crystal; space group; theory; remark; formation enthalpy [eV/atom]
Cd4SnTe5; R-3m; LDA; doubtful: it includes the strain energy of another functional's geometry; -0.3
ordered PbSe0.5Te0.5; P4/mmm; WC; doubtful: it includes the strain energy of another functional's geometry; -0.4
Sn2BiSbSe5; Cmc2_1; LDA; doubtful: it includes the strain energy of another functional's geometry; -0.3
Sc2N; P6_3mc; OFR2; doubtful: it includes the strain energy of another functional's geometry; -1.4
Pd2AuIn; P4/mmm; RPA@r²SCAN; -; -0.5
TiRuPd2Si5; P3m1; r2SCAN; -; -0.3
MgSc3N; Cmmm; PBEsol; -; -0.9
InSb4Te7; P-3m1; vdW-DF2; doubtful: it includes the strain energy of another functional's geometry; 0.0